DFT results

[GGA-PBEsol] KTP-type TlTiO(PO4) (remark: of the electrons alone, at long wavelengths): refractive index = 2.14, birefringence = 0.0864
[HSE] double perovskite Ba2MgWO6 (space group Fm-3m) (remark: of the electrons alone, at long wavelengths): refractive index = 2.01, birefringence = 0.000
[r2SCAN with independent particles and HSE06's gap, at long wavelengths] Ba5Nb4O15 (space group P-3m1), single point on the r2SCAN geometry: refractive index = 2.13, birefringence = 0.0984
[RPBE] malayaite (CaSnSiO5) (remark: of the electrons alone, at long wavelengths): refractive index = 1.86, birefringence = 0.0523 [experiment: refractive index 1.784 (malayaite, at 589 nm, single value given for biaxial mineral)]
[r²SCAN] kotoite-type Mg3(BO3)2, at the r2SCAN+D4 geometry (remark: of the electrons alone, at long wavelengths): refractive index = 1.66, birefringence = 0.0188 [experiment: refractive index 1.6537 (orthorhombic, at 589 nm, middle principal value)]
[HSE] t-ZrO2, single point on the r2SCAN geometry (remark: on the structure from r²SCAN, of the electrons alone, at long wavelengths): refractive index = 2.18, birefringence = 0.110 [experiment: ZrO2 (baddeleyite, P21/c): size of the birefringence 0.07 (greatest minus least index); ZrO2 (tetragonal, P42/nmc): refractive index 2.05 (film, visible region, approximate)]
[r²SCAN] YInO3 (space group P63cm) (remark: of the electrons alone, at long wavelengths): refractive index = 2.01, birefringence = 0.0284
[revPBE+D3] rock-salt BaSe (space group Fm-3m) (remark: of the electrons alone, at long wavelengths): refractive index = 2.29, birefringence = 0.000 [experiment: refractive index 2.289 (at 560 nm)]